At the HSE level, layered hexagonal MgMoN2 shows a computed band gap Eg of 1.26 eV.

At the r²SCAN level, SrPt3Cu2 in P6/mmm shows a ΔE_H* (r2SCAN) of -1.13 eV.

At the r²SCAN level, CuInSeS in I212121 shows a formation energy E_f of the most favorable swap defect between two different elements of 0.87 eV.

At the HSE level, Cs2MnF8 in Pnma shows a computed band gap Eg of 2.18 eV.

According to a fit to the RPA's screening (on r2SCAN's bands), cubic gallium monoarsenide has an inverse screening length μ of 1.20 Å⁻¹.

According to r2SCAN+rVV10, Ti4SnSe8 in R-3m has a formation enthalpy of -1.17 eV atom⁻¹.

At the an optimally tuned hybrid with spin-orbit coupling level, AgZn2GaS4 in I-42m shows a computed band gap Eg of 3.21 eV.

At the r2SCAN+rVV10 level, the (111) surface of Na2SbBr5 in C2 shows a specific surface energy of 0.19 J/m2.